DFT results

| compound | symmetry | theory | electronic dielectric constant with a scissor shift to the HSE06 band gap | static dielectric constant with the band gap corrected to the HSE06 value |
|---|---|---|---|---|
| chalcopyrite BeSnP2 | - | PBEsol, with the gap widened to HSE06's | 9.6 | 11.5 |
| Cu2Al2TeSe3 | C2 | PBEsol, with the gap widened to HSE06's | 7.0 | 8.9 |